Simulation summary

- alpha-Ta2C [P-3m1]: SCAN density of states within about 0.2 eV of the Fermi energy 0.230 states/eV per atom
- intermetallic Fe<sub>2</sub>Co<sub>3</sub>Ni<sub>3</sub> [Pmmm, No. 47], +4.5% biaxial strain parallel to (001): DFT (PBE) longest Ni–X distance (X = first-shell neighbor) 2.609 Å, strain perpendicular to the (001) plane -5.201 %
- Zr<sub>5</sub>SnN<sub>6</sub> (zirconium tin nitride) [C2/m, No. 12]: PET-OMat-S (machine-learned potential) average volume per atom 13 Å³/atom
- intermetallic CuAl [P-6m2, No. 187], -2.25% [0001] uniaxial strain: PET-OMAD-S (machine-learned potential) (remark: without LO-TO splitting) highest phonon wavenumber at q = 0 (without LO–TO splitting) 323 cm-1